Computed values

Crystal  Space group  Method  Remark  Result  observed
tetragonal Pr2PdSb4  P-4m2  PBEsol  -  formation energy -0.9 eV per atom  -
triclinic Cs3Fe2W9O30  P1  r2SCAN+U  -  formation energy -2.2 eV per atom  -
orthorhombic GdBiThO2  Cmcm  r²SCAN  -  largest atomic moment 6.87 μB; magnetisation 0.00 T; lead of parallel spins over the best other order -2 meV per magnetic atom  -
β-In2Se3  R-3m  r2SCAN+rVV10  -  formation energy -0.7 eV per atom  In2Se3 (phase not stated): formation enthalpy = -345.6 kJ/mol, or -0.7164 eV/atom (298 K)
hexagonal BaCuSb  P6_3/mmc  HSE06  -  formation energy -0.9 eV per atom  -
TaTe4  P4/mcc  r2SCAN+rVV10  -  net magnetic moment 0.0 μB per atom  -
delafossite YCuO2  R-3m  PBE  -  formation energy -2.4 eV per atom  -
cubic Mn3Fe4P  Im-3m  r²SCAN  -  volume 11 Å³ per atom  -
cubic Cs3BiO3  P2_13  HSEsol  -  formation energy -1.4 eV per atom  -
orthorhombic NbCl4  Immm  PBE  -  net magnetic moment 0.0 μB per atom  -
cubic perovskite SrFeO3  Pm-3m  r2SCANh  -  density 5.68 g/cm³  density = 5.488 g/cm³ (perovskite, from unit-cell volume)
monoclinic Zn2HfTiN4  Pm  HSE06  -  computed band gap 2.7 eV  -
trigonal Rb2CrF6  P-3m1  PBE  -  formation energy -2.7 eV per atom  -
wurtzite MnTe  P63mc  r2SCAN+rVV10  -  density 4.90 g/cm³; energy above competing phases 34 meV/atom; cohesive energy 3.52 eV/atom  MnTe (P63/mmc): cohesive energy = 585 kJ/mol (heats of formation); MnTe (α, NiAs type, P63/mmc): density = 6.14 g/cm³ (from older lattice constants, X-ray lattice constants)
Ca4MnTe5  R-3m  r²SCAN  -  volume 31 Å³ per atom  -
Zr2Ni2InSb  P-4m2  PBE  -  formation energy -0.6 eV per atom  -
tetragonal LiY2Sn2  P4/mbm  PBE  -  density 5.35 g/cm³; energy above competing phases 81 meV/atom; cohesive energy 3.90 eV/atom; states at Fermi level 0.65 per eV per atom  -
Ca2ZnH6  Fm-3m  DD-r2SCANH with spin-orbit coupling  -  computed band gap 2.2 eV  -
orthorhombic MoNiPt  Imm2  r²SCAN  -  shear modulus 118.4 GPa; Young's modulus 311 GPa  -
monoclinic CsMn2AsPo  C2/m  r2SCAN+rVV10  -  formation energy -0.7 eV per atom  -
tetragonal KTcAs  P4/nmm  r2SCAN+rVV10  -  formation energy -0.3 eV per atom  -
orthorhombic Mn2NiSi6  Cmmm  r²SCAN  -  formation energy -0.2 eV per atom  -
CsAlF4  I41/a  r²SCAN  -  electronic permittivity by r2SCAN 1.88  -
triclinic BiSb(BO3)2  P1  r²SCAN  -  density 5.64 g/cm³; energy above competing phases 56 meV/atom; cohesive energy 5.37 eV/atom  -
CmSbBr6  R3  r2SCAN+rVV10  -  volume 35 Å³ per atom  -
CsMgSb  P4/nmm  PBE  -  density 4.11 g/cm³; energy above competing phases -226 meV/atom; cohesive energy 2.23 eV/atom  -
MgBe4TeSe4  P21  HSEsol  -  computed band gap 3.7 eV  -
ScAl3N4  Pmn21  r²SCAN  -  formation energy -1.7 eV per atom  -
orthorhombic WICl2  Ama2  r2SCAN+U  -  largest atomic moment 1.92 μB; magnetisation 0.00 T; lead of parallel spins over the best other order -30 meV per magnetic atom  -
trigonal GaSBr  P3m1  r2SCAN+rVV10  -  formation energy -0.9 eV per atom  -
tetragonal NaPd8  I4/mmm  r²SCAN  the magnetic order is undecided  net magnetic moment 0.1 μB per atom  -
monoclinic Cs2S2O7  C2  r²SCAN  -  computed least direct gap 5.84 eV  -